DFT results

Compound & Space group & System & Functional & Remark & Result \\
\hline
cubic MgInBi & F4̄3m & - & SG4 & - & E_f -0.05 eV per atom \\
orthorhombic KAuSe & Cmcm & (010)-oriented surface, 4.1 Å thin film & optPBE-vdW & doubtful: it includes the strain energy of another functional's geometry & surface energy γ 0.30 J/m^2 \\
tetragonal CuCr₅Se₈ & I4̄m2 & - & PBEsol+DMFT & - & maximum dynamically screened moment of a d shell in the paramagnetic state 3.815 μB; maximum equal-time d-shell moment 3.988 μB \\
orthorhombic ZrPdSb & Pnma & (001)-oriented surface, 15.8 Å thin film & DFT-LDA & - & E_vac − E_F 4.00 eV \\
cubic Hf₄Co₇Ge₆ & Im3̄m & Cd_Ge, substituted fraction x = 1/12 & hybrid DFT (HSE06) & doubtful: it includes the strain energy of another functional's geometry & substitution energy E_sub 1.59 eV \\
Ta₅Se₂ & - & neutral V_Ta (next to 14 Ta) in a sheet, 28-atom cell, Se-rich growth conditions & DFT (r2SCAN) & - & E_form 3.89 eV \\
perovskite KVF₃ & - & Ba_K, substituted fraction x = 1/8 & DFT (r2SCAN) & not the ground state & total spin moment per cell 24.93 μB; largest single-site spin moment (m_max) 2.471 μB \\
Ti5Ru4Ga & P4/mmm & - & r2SCAN+SOC & - & average DOS within approximately ±0.4 eV of the Fermi level 0.538 states/eV per atom \\